Calculated properties

Compound, Space group, Case, Theory, Calculated bandgap energy [eV], observed
InAuI2, C2/m, +1% uniaxial strain along [100], DFT (r2SCAN), 0.61, -
ZrAl2B6, R-3m, -, hybrid DFT (HSE06), 0.00, -
NaFeS3, R-3, -, DFT-PBEsol, 0.00, -
ordered In0.5Ga0.5P0.25Sb0.75, P3m1, on the lattice of In2Ga2AsSb3, DFT (r2SCAN), 0.00, -
SrCaCuGa, Amm2, on the lattice of SrCaPdGa, HISS, 0.00, -
NaAuBaTeSe, P2, -1.6% uniaxial strain along [010], hybrid DFT (HSE06), 2.74, -
CsAgPbF6, P312, -, DFT (r2SCAN), 1.66, -
Al3PAsSb, C222, "-3% uniaxial strain along [010], other dimensions held", GW (G0W0@r2SCAN), 1.61, -
La4Mg3Ga, R-3m, at 3 GPa, vdW-DF2, 0.00, -
Hf3NbC4, Pm-3m, on the lattice of Hf3ZrC4, DFT-PBEsol, 0.00, -
ordered ZnMo0.5W0.5S4, P2, -, hybrid DFT (HSE06), 0.00, -
antimony trisulfide (Sb2S3), Pmn21, -, MS0, 1.59, "Sb2S3 (orthorhombic): band gap 1.7 eV (0 K, approximate)"
LiAgF2, R-3m, -, HSEsol, 3.30, -
V2Se, P4/nmm, on the lattice of Ta2Se, HSE06+D3(BJ), 0.00, -
ZrFe3Co2, Imm2, -, DFT (r2SCAN), 0.00, -
NaMg2InSe2S2, Fmm2, -, DFT-PBEsol, 2.13, -
rock-salt barium oxide, Fm-3m, -, AK13, 3.51, "band gap 3.98 eV (NaCl structure, 2 K, direct, at X)"
ZrCoAs, F-43m, +2.4% biaxial strain in the (001) plane, DFT (r2SCAN), 1.27, -
TiW2, P-3m1, -, DFT (r2SCAN), 0.00, -
SrPb3Se4, Cmmm, on the lattice of SrPb3S4, HLE17, 1.21, -
NiLi3, P4/mmm, on the lattice of NiAu3, hybrid DFT (HSE06), 0.00, -
GaGe3C3N, Pm, on the lattice of GaSi3C3N, AM05, 2.14, -
Hf3Si2, P4/mbm, -, hybrid DFT (HSE06), 0.00, -
V3N2, R-3c, on the lattice of Nb3N2, HISS+SOC, 0.00, -